Calculated properties

PBEsol gives a (010) slab of ordered Al0.25Ga0.75N [Cm, no. 8] (thickness t = 6.3 Å) a mean NN distance of 1.857 angstrom, a slab thickness d between the centres of the outermost atoms of 4.855 angstrom and a smallest interatomic separation of 1.793 angstrom.